Simulation summary

* CrMn₂Cu (Fm3̄m, cubic): PBEsol (remark: doubtful; without LO-TO splitting) top zone-centre optical mode 264 cm-1